crystal	symmetry	case	functional	remark	ionization energy [eV]
In2SeS	P63mc	sheet, 1 layer	r2SCAN+D3(BJ)-ATM+SOC	doubtful	6.49